First-principles data

| Formula | Symmetry | Functional | Remark | Highest Γ-point phonon frequency [cm⁻¹] |
|---|---|---|---|---|
| K2SrP4O12 | No. 82 | r²SCAN | without LO-TO splitting | 1272 |